DFT results

Calculations on Ca3SeO6 (space group R-3) with WC yield a calculated smallest direct gap of 2.504 eV.
Calculations on C$_{10}$H$_4$F$_2$O$_2$S (space group Pnma) (at 6 gigapascals) with r²SCAN+D3(BJ) yield a calculated smallest direct gap of 3.452 eV.
With HSE12s, we obtain for Pb$_3$O$_4$ (space group P2$_1$/c) a calculated smallest direct gap of 2.964 eV.
With mBEEF, we obtain for ZnMgC$_2$N$_4$ (space group R$\bar{3}$m) a calculated smallest direct gap of 3.694 eV.
Calculations on BiHgBaNa (space group F$\bar{4}$3m) (under biaxial strain of +1.5% in the (111) plane, other dimensions fixed) with HSE06 yield a calculated smallest direct gap of 1.046 eV, an energy relative to the unstrained cell of 2.097 meV/atom and a mean in-plane stress, positive in tension of 0.771 GPa.
As measured, MgO (rock-salt, Fm-3m) at ambient pressure has a band gap of 7.8 eV (approximate). With HSE06, we obtain for MgO (space group Pm-3m) (at 8 GPa) a calculated smallest direct gap of 5.894 eV and a hole mass (harmonic mean over directions) of 1.031 m_e.
In experiments on unstrained CdSiP2 (chalcopyrite, I-42d), the smallest direct gap is 2.75 eV (300 K, A, B, C transitions unresolved, electroreflectance). With evGW0@PBEsol, we obtain for CdSiP$_2$ chalcopyrite (-1.6% uniaxial strain parallel to [110]) a calculated smallest direct gap of 1.956 eV.
Calculations on 6H-Ta$_2$Ba$_4$O$_9$ (space group P6$_3$/m) (+1.2% uniaxial strain parallel to [1$\bar{1}$00]) with HSE06 yield a calculated smallest direct gap of 5.597 eV.
With TASK, we obtain for CdLiBN$_2$ (space group I$\bar{4}$m2) a calculated smallest direct gap of 4.243 eV.
Calculations on CrN2 (space group P63/mmc) with PBEsol yield a calculated smallest direct gap of 0.809 eV.
Calculations on C7H11NO4 (space group P21) (at 1 GPa) with LDA yield a calculated smallest direct gap of 4.407 eV.
With WC, we obtain for Si$_3$GeC$_6$ (space group Cm) (+2.4% uniaxial strain parallel to [100]) a calculated smallest direct gap of 0.748 eV.
With HSE06, we obtain for Zn2Sn2BiAsSb2 (space group P1) (remark: doubtful) a calculated smallest direct gap of 0.239 eV.
In the lab, unstrained SnSe (Pnma) shows a smallest direct gap of 1.3 eV. Calculations on alpha-SnSe (+6.75% shear, axes [100] and [001]) with r²SCANh yield a calculated smallest direct gap of 1.532 eV.
Calculations on SbBr$_3$ (space group P$\bar{3}$1m) with LDA yield a calculated smallest direct gap of 1.968 eV.
With HLE16, we obtain for Al$_2$TeO$_6$ (space group P$\bar{3}$1m) a calculated smallest direct gap of 1.778 eV.